Crystal & Symmetry & Case & experiment & Theory & Remark & Calculated band gap [eV] \\
\hline
Cu$_{2}$Sb$_{2}$S$_{5}$ & C2/m & ultrathin sheet, 2-layer slab & - & r²SCAN+D3(BJ) & - & 0.00 \\
(11-20) Cr$_{4}$ZnC$_{2}$P surface & P-6m2 & 5.7 Å thick layer & - & LDA & - & 0.00 \\
CaBiS$_{2}$Br & C2/m & - & - & HSE12s & - & 2.70 \\
NaHgSe & C2/m & (010) surface, 10.7 Å film & - & LDA & - & 1.64 \\
Ca3Sc2HfAs6 & C2/m & (010) surface, 11.8 Å film & - & HISS & - & 1.16 \\
Ta$_{3}$V$_{2}$Pd & Cmmm & - & - & LDA & - & 0.00 \\
BaZn$_{2}$ & Imma & - & - & HSE & - & 0.00 \\
(0001) YZr$_{3}$ surface & P6$_{3}$/mmc & 5.2 Å thick layer & - & mBEEF & - & 0.00 \\
Zr$_{2}$Pt$_{3}$Se$_{10}$ & C2/m & ultrathin sheet, 2-layer slab & - & HSEsol+SOC & - & 1.06 \\
(110) MnCo$_{5}$Ga$_{4}$ surface & P4/mmm & 4.0 Å thick layer & - & PBEsol+DMFT & - & 0.00 \\
(10-11) MgCoO$_{3}$ surface & R-3 & 8.1 Å thick layer & - & HSE & - & 2.63 \\
ScTi$_{5}$Zn$_{7}$ & R3m & - & - & GGA-PBEsol & - & 0.00 \\
SmPdZn & P-62m & - & - & HSE & - & 0.00 \\
CuAgTlAlS$_{4}$ & I-4 & - & - & OFR2 & - & 0.18 \\
Y$_{2}$Sc$_{2}$CSn$_{2}$ & I4/mmm & - & - & r²SCAN & - & 0.00 \\
Sc$_{2}$Pt$_{2}$Ga & - & (100)-oriented film, film thickness ~8 Å, plane indexed on the ordered lattice, Al replacing the outermost Ga atoms & - & HSE12s+SOC & - & 0.00 \\
(11-20) Cd$_{4}$ZnSeTe$_{4}$ surface & R3m & 8.9 Å thick layer & - & HSE & - & 2.20 \\
CsCl-type LaTl & Pm-3m & (110) surface, 8.3 Å film & - & HSE & - & 0.00 \\
Sn₆Ru₄Ce(001) slab & I-42m & 14.6 Å film & - & HSE & - & 0.00 \\
Sc$_{2}$ZnN & Cmcm & - & - & r²SCAN+D3(BJ) & - & 0.00 \\
SrTaNO2 & Ima2 & - & SrTaNO2 (perovskite, I4/mcm): optical gap 2.1 eV (powder, from absorption onset wavelength, diffuse reflectance) & SCAN & - & 1.22 \\
K2S3 & Cmc21 & (100) surface, 10.8 Å film & - & GGA-PBEsol & - & 1.37 \\
In3SbTe6 & Pm & - & - & HSE & - & 0.00 \\
(11-20) CrWN$_{2}$ surface & R3m & 7.1 Å thick layer & - & HSE & not the ground state & 0.00 \\
Co3Al2B2 & Cmmm & (100) surface, 4.4 Å film & - & GGA-PBEsol & - & 0.00 \\
CsSrSb & P4/nmm & - & - & HSE & - & 1.88 \\
(110) Y$_{2}$SbTe surface & P4/mmm & 15.3 Å thick layer & - & r²SCAN & - & 0.00 \\
(10-10) LaPt$_{2}$PdSi$_{2}$ surface & P-3m1 & 10.9 Å thick layer & - & PBEsol+DMFT & - & 0.00 \\
(001) W$_{2}$Mo surface & Cmcm & 11.1 Å thick layer & - & LDA (VWN) & - & 0.00 \\
(100) SrScPt$_{2}$Zn surface & I-4m2 & 8.3 Å thick layer & - & HSE & - & 0.00 \\
Y3Co & Pnma & (001) surface, 15.4 Å film & bulk Y3Co (Pnma): band gap 0 eV (a metal, no gap) & BEEF-vdW & - & 0.00 \\
(101) Sc$_{2}$Cu$_{2}$Bi surface & P4/mbm & 8.4 Å thick layer & - & GGA-PBEsol & - & 0.00 \\